At the r2SCANh level, YbHf6O10N2 (space group P1) shows a formation enthalpy of -3.40 eV per atom.